{"compound": "gaseous BCpCl2⁺", "system": "doublet, cation of: dichloro(cyclopentadienyl)borane", "method": "ωB97X-D3(BJ)", "shortest central atom–ligand distance d(B–C) [Å]": 1.617, "longest B(center)–C(ligand) distance [Å]": 3.597, "B(center)–Cl(ligand) distance [Å]": 1.723, "Cl-B-Cl bond angle [deg]": 122, "Cl–B–Cp(centroid) angle [deg]": 117}